formula  symmetry  theory  result
monoclinic SnPO3F (tin(II) monofluorophosphate)  #9  PBEsol  e33,max 0.59 C/m2; hydrostatic piezoelectric coefficient dh 43.9 pC/N; maximum thickness-extensional electromechanical coupling k_t² 32.2 %
orthorhombic RbHClF  #31  r2SCAN  e33,max 0.36 C/m2; max. clamped-film piezoelectric constant e31,f 0.33 C/m2